formula; case; method; remark; result
reaction Rh(acac)(cod)* → Rh(CH3C(O)CHC(CH2)O)(cod)* + H* on Rh(100); acac: acetylacetonate, cod: 1,5-cyclooctadiene; harmonic transition-state theory on RPBE//rev-vdW-DF2; -; "log10 of the forward rate constant in s⁻¹ at 200 °C 4.7; log10 of the forward rate constant in s⁻¹ at 300 °C 6.0; log10 of the forward rate constant in s⁻¹ at 400 °C 7.0; log10 of the reaction probability per gas-surface collision at 300 °C -13.4"
elementary step Ir(CH2CHCH2)3* → Ir(CH2CHCH2)2(CH2CCH2)* + H* on CH2CHCH2-covered Ir(111) with 3.1 preadsorbed CH2CHCH2 per nm²; periodic surface cell of 1.61 square nanometres; harmonic transition-state theory on RPBE//rev-vdW-DF2; "may be too fast, as any rise to the separated fragments isn't counted; the reactant is unbound in this method, so this means little"; "log10 of the forward rate constant in s⁻¹ at 200 °C 5.5; log10 of the forward rate constant in s⁻¹ at 300 °C 7.0; log10 of the forward rate constant in s⁻¹ at 400 °C 8.0"
the reaction CH3OH* → CH3O* + H* on Mo(321) precovered with 2.4 (Cp) per nm²; 1.67 nm² cell; harmonic transition-state theory on r2SCAN+rVV10//rev-vdW-DF2; "the same calculation in rev-vdW-DF2 missed its lab check on clean surfaces' barriers; the layer has a lower arrangement that the search missed"; "log10 of the forward rate constant in s⁻¹ at 200 °C 11.6; log10 of the forward rate constant in s⁻¹ at 300 °C 11.9; log10 of the forward rate constant in s⁻¹ at 400 °C 12.1; common logarithm of the rate constant of the back reaction in s⁻¹ per site, at 300 °C and unit coverages -4.3"
reaction N2H4* → 2 NH2* on Ru(0001) precovered with 1.3 cod per nm²; 1.59 nm² cell, cod: 1,5-cyclooctadiene; harmonic transition-state theory on rev-vdW-DF2; this method missed its lab check on clean surfaces' barriers; "log10 of the forward rate constant in s⁻¹ at 200 °C 11.1; log10 of the forward rate constant in s⁻¹ at 300 °C 11.5; log10 of the forward rate constant in s⁻¹ at 400 °C 11.8; common logarithm of the rate constant of the back reaction in s⁻¹ per site, at 300 °C and unit coverages -4.7"